DFT results

Within transition-state theory on r2SCAN+rVV10, (1,3-cyclohexadiene)(p-cymene)ruthenium adsorbed on a full inhibitor layer of aniline (bound by aniline → C6H6N* + ½ H2; 1.9 per nm²) on bare Ru(0001) (1.57 nm² cell) (remark: not checked against measurements; with estimated vibrations) is found to have a Arrhenius activation energy of molecular desorption (250 °C) of 1.09 eV, a log10 of the prefactor of molecular desorption in s⁻¹ (250 °C) of 18.9, a log10 of the rate constant of molecular desorption in s⁻¹ (150 °C) of 5.9, a log10 of the rate constant of molecular desorption in s⁻¹ (250 °C) of 8.4 and a log10 of the rate constant of molecular desorption in s⁻¹ (350 °C) of 10.1.
Within B3LYP-D4/C-PCM with no outer waters, the [RuF(OH)4(H2O)]²⁻ anion in water (octahedral, spin multiplicity 2) is found to have a bond length from Ru to F of 2.071 Å, a shortest bond length from Ru to hydroxide of 2.012 Å, a longest bond length from Ru to hydroxide of 2.059 Å and a bond length from Ru to water of 2.210 Å.
Within transition-state theory on r2SCAN+rVV10, the etch step *Ir + *F → IrF(g) (the Ir is an adatom, and takes F from the terrace) on F-covered Ir(111) (1.0 F atoms per nm² on the terrace) (periodic surface cell, 1.02 nm² in area) (remark: not checked against measurements; another form of the site takes a further ligand with no barrier; the products lie above the transition state; the saddle may be that of another motion) is found to have a log10 of the rate constant of crossing the barrier in s⁻¹ (25 °C) of 8.0, a log10 of the rate constant of crossing the barrier in s⁻¹ (250 °C) of 10.0 and a log10 of the rate constant of crossing the barrier in s⁻¹ (600 °C) of 11.0.
An isolated 1.77 nm thick (001) slab of tetragonal niobium arsenide (space group I41md) (asymmetric slab of 12 atomic layers, Nb-terminated top surface, 300 K, transport along the higher-conductivity in-plane <100> direction) was studied in r²SCAN (remark: not checked against measurements; magnetic here, unlike the bulk, perhaps spuriously), where its ballistic conductance per width (Fermi level shifted by -0.2 eV) equals 7.04 G₀/nm, its ballistic conductance per width (Fermi level shifted by -0.1 eV) equals 6.20 G₀/nm, its ballistic conductance per width (Fermi level shifted by +0.1 eV) equals 4.94 G₀/nm and its ballistic conductance per width (Fermi level shifted by +0.2 eV) equals 4.76 G₀/nm.
Within r2SCAN+rVV10, an unsupported 6-cation-layer (100) slab cleaved from ferroelectric o-ZrO2 (Pca21) (bare 1×2 slab, polar axis along c) (remark: not checked against measurements) is found to have an effective coordination number in cation layer 1 (counted from the surface, mean of both faces) of 4.8, an effective coordination number in cation layer 2 (counted from the surface, mean of both faces) of 6.0 and an effective coordination number in cation layer 3 (counted from the surface, mean of both faces) of 6.4.
Within r2SCAN on RPBE geometries, Cr on Co's site at the basal ⟨a⟩ edge dislocation in Co (space group P63/mmc) (Burgers vector 1/3⟨11-20⟩, line along ⟨1-100⟩, glide plane (0001), one defect per 8.7 Å of line) (remark: this method missed its lab check in other metals; only the best place tried, as it's hardly bound or is repelled; this method wrongly puts fcc cobalt below hcp) is found to have a binding energy to the dislocation (positive if they attract) of -0.02 eV.
Within LAK on r2SCAN geometries, In2O3 (Ia-3) with Ta on 3.12% of the In sites (9.5×10²⁰ cm⁻³) (periodic array of neutral dopants, site beside 6 O, at the undoped r2SCAN lattice, site symmetry 2, no spin-orbit coupling) (remark: not checked against measurements; another form is close in energy, and other methods may prefer it) is found to have a shift of the valence band edge on doping (aligned at the host's cores) of -0.077 eV, a spectral weight kept by the valence band edge of 89 %, a share of the valence band edge on Ta of 0.0 %, a shift of the conduction band edge on doping (aligned at the host's cores) of -0.009 eV, a spectral weight kept by the conduction band edge of 99 % and a share of the conduction band edge on Ta of 0.8 %.
Randomly distributed substitutional Si on Ti sites in orthorhombic titanium disilicide (space group Cmcm) (18% of Ti sites, equivalent to 6.1 per 100 total lattice sites) was studied in LDA on PBEsol geometries (remark: many defects may have changed form on relaxing), where its density of states at the Fermi level equals 0.31 states/(eV atom).
Within harmonic transition-state theory on r2SCAN+rVV10//rev-vdW-DF2, SiBr2Cl2_ads → SiBr2Cl_ads + Cl_ads on silicon-terminated NbSi2(10-12) (remark: the same calculation in rev-vdW-DF2 missed its lab check on barriers; a lower path, on which other bonds change too, may exist) is found to have a log10 of the forward rate constant in s⁻¹ (200 °C) of 7.6, a log10 of the forward rate constant in s⁻¹ (300 °C) of 8.5, a log10 of the forward rate constant in s⁻¹ (400 °C) of 9.1, a log10 of the backward rate constant in s⁻¹ (300 °C, per site at unit coverages) of -2.8 and a log10 of the reaction probability per collision from the gas (300 °C) of -4.7.
Within CCSD(T)//ωB97X-D3(BJ), the reaction CHF=CH(g) + e⁻ → C2H2(g) + F⁻(g) (parent molecule: 2-fluorovinyl radical) (remark: not checked against measurements) is found to have a thermochemical threshold energy at 0 K of -1.48 eV.
Within harmonic transition-state theory on r2SCAN+rVV10//rev-vdW-DF2, the elementary step HfCl2* → HfCl* + Cl* at the Hf/N-terminated (100) surface of HfN (remark: the same calculation in rev-vdW-DF2 missed its lab check on barriers; the program warned about an electronic state) is found to have a log10 of the backward rate constant in s⁻¹ (300 °C, per site at unit coverages) of 7.6.
the reaction Al(C2H5)* → Al* + C2H5* on Al-terminated Al3Ta(110) was studied in r2SCAN+rVV10//rev-vdW-DF2 (remark: this method puts whole depositions too far uphill), where its reaction energy (each species adsorbed separately) equals 0.03 eV.